formula & space group & theory & result \\
\hline
tungsten molybdenum vanadium selenide (W$_{2}$MoVSe$_{8}$) & Pmm2 & r²SCAN+rVV10 & a-axis lattice constant 3.306 Å; cell parameter along the b axis 12.94 Å; lattice constant c 5.738 Å \\
nickel rhodium sulfide (NiRh$_{2}$S$_{4}$) & Fd$\bar{3}$m & HSE06 & density of states within about 0.4 eV of the Fermi energy 0.434 states/eV per atom \\